* cubic tungsten (W) (Im3̄m, no. 229), (312) surface plane, unreconstructed, vicinal to (211): RPBE on rescaled PBEsol geometries (remark: not checked against measurements) electron work function 4.28 eV; vs measured: W (bcc, Im-3m): work function = 4.5 eV
* fluorinated monoclinic HfO2(001), with 7.6 bridging F per nm², O atom (bonded to H and C; donating an H bond to O) of intact adsorbed hexafluoroacetylacetone (enol), coverage 0.95 per nm²: r2SCAN ΔSCF on r2SCAN+rVV10 geometries (remark: not checked against measurements; one of several forms of this termination; the surface is metastable, as it has a lower form; at best metastable, as a reacted form is lower) O 1s core-level shift (CLS) vs. O bonded to H and C in gas-phase Hhfac -1.30 eV, initial-state part of the O 1s shift (relative to O bonded to H and C in gaseous Hhfac) -0.47 eV, final-state (screening) part of the O 1s shift (relative to O bonded to H and C in gaseous Hhfac) -0.83 eV